Simulation summary

Within LDA, the (001) surface plane of In3Pt2Y2 (#12) (20.3 Å film) is found to have a WF of 4.21 eV.

SnV2W6 (#71) was studied in PET-OMAD-S (machine-learned potential), where its E_f equals 0.10 eV per atom.

Within MACE-MPA-0 (machine-learned potential), Fe4NbP4Zr3 (#6) is found to have a V/N of 13.6 Å³/atom.

Within vdW-DF, the (110) surface plane of Bi2Ir (#12) (7.8 Å film) is found to have a density of states within about 0.2 eV of the Fermi energy of 0.586 states/eV per atom.